compound; space group; theory; result
monoclinic MnIr2Ga8; C2/m; r²SCAN; N(EF) with SOC 0.22 per eV per atom
monoclinic Ca3CmTi4O12; Pm; r2SCAN+U; "O 2p electron count per atom (filled states) 5.0; occupied O 2p band centre relative to EF -5.37 eV"